Computed values

Q: What does HSE06 hybrid DFT give for a Feᵢ center in silicon-I (charge +1, spin 3/2, about C3v symmetry, nucleus: Fe with 10 Si at 2.42 to 2.80 Å, part of the defect and with the most spin)?
A: The net spin within the atom's Voronoi cell is 2.766 electrons, the site-projected net spin of s character (PAW sphere) is 0.016 electrons, the net p-electron spin within the atom's projector augmented-wave sphere is 0.016 electrons and the d-orbital spin population in the atom's PAW sphere is 2.699 electrons.

Q: What does r2SCAN meta-GGA give for a free-standing 3.07 nm thick (111) film of cubic cobalt disilicide (CoSi₂) (space group Fm3̄m) (30 atomic layers, Si termination top and bottom, bulk-truncated d12(Si–Co) = 0.77 Å, ordered O adatoms (8.2 nm⁻²) on the top face only, 300 K, I ∥ [101̄], site-projected within atomic spheres)?
A: The layer-resolved ballistic conductance fraction (layer 6 from the top, Si plane) is 1.0 %, the layer-resolved ballistic conductance fraction (layer 7 from the top, Si plane) is 1.0 %, the layer-resolved ballistic conductance fraction (layer 8 from the top, Co plane) is 7.3 %, the layer-resolved ballistic conductance fraction (layer 9 from the top, Si plane) is 0.9 %, the layer-resolved ballistic conductance fraction (layer 10 from the top, Si plane) is 1.0 % and the layer-resolved ballistic conductance fraction (layer 11 from the top, Co plane) is 7.2 %.

Q: What does HSE06 ΔSCF on r2SCAN geometries give for the W_{In}–Oᵢ center in monoclinic IGZO (InGaZnO₄) (space group P2/m) (Ga and Zn ordered in rows, charge +3, on the In site with 6 O at 2.17 to 2.23 Å and the O site with 1 Ga at 1.94 Å and 3 In at 2.21 to 2.23 Å, atom: O with 1 O at 1.44 Å and 1 W at 2.01 Å, part of the defect) (remark: such values missed their lab check)?
A: The O 1s core-level shift with respect to the site-averaged pristine bulk value is 2.96 eV.

Q: What does r2SCAN+rVV10 give for boron atom replacing sulfur in a free-standing 1T-HfS₂ monolayer (remark: depends on the cell's size; one charge is never the lowest in HSE06 (negative U); such values missed their lab check)?
A: The trap level Et − Ev (0/-1) is 1.75 eV, the trap depth Ec − Et (0/-1) is -0.12 eV and the ε(0/-1) − E_vac is -4.96 eV.